Calculated properties

YCo4Sn6 (I-42m) / PET-OMat-S (machine-learned potential) / arithmetic mean of the Voigt and Reuss shear moduli: 51.85 GPa / VRH-averaged elastic modulus E: 132.9 GPa / elastic stiffness constant C11: 184.5 GPa / elastic stiffness constant C12: 50.12 GPa / elastic stiffness constant C13: 59.66 GPa / elastic stiffness constant C33: 205.1 GPa